Calculated properties

Sr2Au2Bi [P4/mbm] by HSEsol -> calculated band gap 0.00 eV
cubic Lu₂NO [Fd-3m] by PBEsol -> density of states within about 0.4 eV of the Fermi energy 0.220 states/eV per atom, total energy with respect to the R-3m-ordered phase 0.446 meV/atom
rhombohedral ordered Hg₀.₄Mg₀.₆Se [R3m] by PBEsol -> E_f -0.80 eV atom⁻¹
monoclinic AgCr₃Se₈ [C2/m], ferromagnetic by r²SCAN -> unit cell dimension a 10.61 angstrom, unit cell dimension b 7.057 angstrom, c lattice constant 7.649 angstrom, volumetric mass density 5.196 g/cm³, mean nearest-neighbor separation 2.295 angstrom, angle β between the conventional lattice vectors a and c 91.38 °
rhombohedral SiBr₃ [R-3] by vdW-DF2 (remark: doubtful) -> effective mass of electrons 1.12 m0
tetragonal SnH₈ [I-4m2], at 1 GPa by HSE06+D3 -> effective mass of electrons 0.55 m0
orthorhombic HfK₂HF₅ [Amm2] by HSE06 -> onset of the high-absorption region (α ≥ 10/μm) 6.803 eV, R(589 nm) 4.565 %, 589 nm refractive index 1.543, extinction coefficient at 589 nm 0.000, 193 nm refractive index 1.822, extinction coefficient at 193 nm 0.000
rhombohedral Al₂ZnSe₄ [R-3m] by HSE06+D3 (remark: doubtful) -> effective mass of electrons 0.38 m0